| Crystal | Case | Method | Remark | O 1s binding energy shift in the initial-state approximation, relative to the O mean in the pristine film [eV] | Initial-state O 1s core-level binding energy shift relative to the same atom in the defect-free structure [eV] |
|---|---|---|---|---|---|
| amorphous InGaZnO4 (cooled at 270 K/ps) | O atom (bonded to 2 Ga and 1 Zn; 3.61 Å from the defect) at an O vacancy (charge 0; the missing O was bonded to 2 In and 1 Ga; nearest metals In at 1.7 Å, In at 2.1 Å, Ga at 2.4 Å, Ga at 3.1 Å and Ga at 3.4 Å) | DFT (r2SCAN) | not checked against measurements; a learned potential made the glass; the structure isn't a minimum in HSE06; with the core hole its sign may differ | 0.63 | 0.06 |
| Ga2O3 (amorphous) | O atom (bonded to 4 Ga; 3.90 Å from the defect) at interstitial H (charge +1; as a hydroxyl; nearest metals Ga at 2.5 Å, Ga at 2.6 Å, Ga at 2.9 Å, Ga at 3.0 Å and Ga at 3.3 Å) | DFT (r2SCAN) | not checked against measurements; a learned potential made the glass; without the cell's charged background, about 0.2 eV higher per unit of positive charge; with the core hole its sign may differ | 0.38 | 0.00 |